Calculated properties

| Formula | Space group | Case | Functional | Remark | Substitution energy [eV] |
|---|---|---|---|---|---|
| orthorhombic Ti3ZnN | Cmcm, #63 | C_{N}, 1 in 6 | r²SCAN | - | 2.01 |
| tetragonal Sn2TiO4 | P4_2/mbc, #135 | P_{Sn}, 1 in 8 | MS1 | doubtful: it includes the strain energy of another functional's geometry | 0.42 |
| spinel zinc gallate | - | Re_{Zn}, 1 in 4 | r2SCAN+rVV10 | - | 7.37 |
| CaC2-type yttrium dicarbide | - | Ge_{C}, 1 in 16 | PET-MAD-S 1.6 (machine-learned potential) | - | 2.15 |
| MoPt4Ni3 | C2/m | Au substituting for Ni (next to 4 Mo and 8 Pt), 1 in 12 | r2SCAN+rVV10 | doubtful: it includes the strain energy of another functional's geometry | 1.02 |
| rhombohedral Sc4PdNi2Cu | R-3m, #166 | Cd_{Pd}, 1 in 4 | WC | doubtful: it includes the strain energy of another functional's geometry | 1.58 |
| tetragonal ScAlGe | P4/nmm, #129 | Hf_{Sc}, 1 in 8 | revTPSS | doubtful: it includes the strain energy of another functional's geometry | 0.29 |
| trigonal CoAu2Cu3Sn6 | P3m1, #156 | Cd_{Cu} (next to 1 Co, 1 Cu and 6 Sn), 1 in 9 | r2SCAN+rVV10 | doubtful: it includes the strain energy of another functional's geometry | 0.44 |